Task: estimate the rev-vdW-DF2 result for SiH₃N(CH₃)₂ adsorbate on RhSi(011) in the MnP structure type (axis setting b < a < c), Si-terminated and precovered with 7.6 Cl atoms per nm² (supercell area of 1.58 nm²) (remark: the layer rearranges into a higher form than its reference, and a lower one may exist).
Answer: maximum Si-H bond length within the adsorbate 1.71 Å